According to transition-state theory on ωB97M-V//r2SCAN+rVV10, the reaction benzotriazole → C6H4N3* + H* (by N-H scission) on amorphous Al2O3 surface bearing 7.2 OH groups per nm² (1.11 nm² slab cell, gas phase at 10 Pa) (remark: r2SCAN+rVV10 missed its lab check on sticking probabilities; a higher saddle may lie on the way; includes a surface proton's move; one patch of a glass that a learned potential made; other bonds change too; the slab has a lower form; with estimated vibrations) has a log10 of the rate constant of the reaction from the adsorbed state in s⁻¹ (250 °C) of 7.4. At the transition-state theory on rev-vdW-DF2//r2SCAN+rVV10 level, the reaction Hf(NMe2)4 → Hf(NMe2)3* + NMe2* (Hf(NMe2)4 = tetrakis(dimethylamido)hafnium) at a full inhibitor layer of pyridine (bound by pyridine → C5H4N* + ½ H2; 4.6 per nm²) on bare Mo(110) (1.54 nm² cell, gas at 10 Pa) (remark: not checked against measurements; a higher saddle may lie on the way; with estimated vibrations) shows a log10 of the rate constant of the reaction from the adsorbed state in s⁻¹ (250 °C) of -27.2.